Q: What does r2SCAN give for Mn₂OF₃ in Imma?
A: The net magnetization is 1.50 μ_B/atom.

Q: What does HSE06@PBE give for GeSi2N4 in R3m (at 8 GPa)?
A: The calculated band gap is 4.01 eV.

Q: What does PBEsol give for lead diselenite in P2₁/c (-0.5% uniaxial strain parallel to [010]) (remark: doubtful)?
A: The electron effective mass is 1.95 m_0.

Task: estimate the PBEsol result for ordered Ge₀.₂₅Si₀.₇₅O₂ in Cmmm.
Answer: cell volume per atom 8.2 A^3/atom

Task: estimate the MACE-MPA-0 (machine-learned potential) result for ordered SnS₁.₂₅Se₀.₇₅ in Cm (50% unlike-species pairs, Cm ordering) (remark: doubtful: it includes the strain energy of another functional's geometry).
Answer: formation energy -0.36 eV per atom

Q: What does revPBE give for MgGePBi in R3m (under 8 GPa pressure)?
A: The mean Fermi speed is 9.226 10⁵ m/s.

Q: What does LDA give for TiYGe in P4/nmm (+2.4% (001) biaxial strain)?
A: The density of states N(E) averaged over approximately E_F ± 0.2 eV is 1.101 states/eV per atom.

Task: estimate the RPBE result for lead hafnate in Pm3̄m (using the PbTiO₃ cell parameters).
Answer: reciprocal of the direction-averaged inverse hole effective mass 0.430 m_0

Q: What does PBE give for GeBiSb3S7 in P3m1 (remark: doubtful)?
A: The reciprocal of the direction-averaged inverse hole effective mass is 0.508 m_0.

Task: estimate the PBE result for nickel niobate in P4₂/mnm.
Answer: maximum atom-resolved spin moment 1.576 μ_B

Q: What does PET-MAD-S 1.6 (machine-learned potential) give for ZrTiSiGe in Pmmm (+2% uniaxial strain along [001])?
A: The cell volume per atom is 17.2 A^3/atom.

Task: estimate the PBE+SOC result for AgW₂ in Fmmm.
Answer: calculated band gap 0.00 eV

Task: estimate the PBE result for ordered Mg₀.₅Zn₀.₅O in P4̄m2 (-2.4% (110) biaxial strain).
Answer: cell volume per atom 12.1 A^3/atom

Task: estimate the PBEsol result for La4LuSc3O12 in P-1 (+2% uniaxial strain along [001]).
Answer: cell volume per atom 13.6 A^3/atom

Task: estimate the PET-OMat-S (machine-learned potential) result for gallium antimonide.
Answer: estimated Vickers hardness (empirical correlation) 4.540 GPa, longitudinal wave speed c_L in a polycrystal 4.023 km s⁻¹, shear sound speed (polycrystalline) 2.383 km s⁻¹ and Θ_D (elastic) 252.8 K
When it is measured, the Knoop hardness is 448 kgf/mm² (single crystal), the longitudinal speed of sound is 4.3 km/s, the transverse speed of sound is 2.52 km/s and the Debye temperature is 265 K.

Task: estimate the PBEsol result for Al₆In in C2/m.
Answer: cell volume per atom 17.6 A^3/atom

Task: estimate the HSE06 result for PbTi₂Sr₃O₉ in P4/mmm.
Answer: calculated lowest direct bandgap 2.463 eV

Q: What does PET-MAD-S 1.6+D3(BJ) (machine-learned potential) give for ordered AlP₀.₇₅Sb₀.₂₅ in R3m (+2% uniaxial strain parallel to [0001])?
A: The cell volume per atom is 22.4 A^3/atom.

Q: What does r2SCAN give for ordered Hg₀.₅Zn₀.₅S in P6₃mc (shear strain of +6.75% between the [11̄00] and [0001] directions)?
A: The average nearest-neighbor distance ⟨d_NN⟩ is 2.388 Å, the d_min(Hg–first shell) is 2.529 Å and the longest Hg–neighbour distance in the first coordination sphere is 2.537 Å.

Q: What does PBEsol give for Na₂BaS₂ in P3̄m1?
A: The softest optical mode frequency at q = 0 (negative if unstable) is 104.3 cm⁻¹, the mean electronic dielectric constant ε_∞ is 4.175, the zero-frequency electronic refractive index (directional average) is 2.043 and the birefringence n_∥ − n_⊥ relative to the optic axis is -0.057.

Q: What does r2SCAN give for SnGe10Si in Pm?
A: The lattice parameter a is 7.019 Å, the unit-cell edge length b is 4.049 Å, the c lattice constant is 9.924 Å, the crystallographic density D_x is 5.140 g/cm^3, the average nearest-neighbor distance ⟨d_NN⟩ is 2.450 Å and the β (conventional cell) is 90.02 °.

Q: What does MACE-MPA-0 (machine-learned potential) give for L12 Rh₃Ta (remark: without LO-TO splitting)?
A: The highest-frequency Γ mode without LO–TO splitting is 203 cm⁻¹.

Task: estimate the HSE06@PBE result for Zn₂CdTe₃ in Cm (44% unlike-species pairs, Cm ordering).
Answer: calculated lowest direct bandgap 1.548 eV

Task: estimate the PBE result for K2NaAlF6 in Fm-3m (+1.5% biaxial strain in the (111) plane, other dimensions held).
Answer: softest optical mode frequency at q = 0 (negative if unstable) 38.15 cm⁻¹, mean electronic dielectric constant ε_∞ 1.949, zero-frequency electronic refractive index (directional average) 1.396 and birefringence n_∥ − n_⊥ relative to the optic axis 0.000
When unstrained K2NaAlF6 (elpasolite, Fm-3m) is measured, the refractive index is 1.376 (at 589 nm).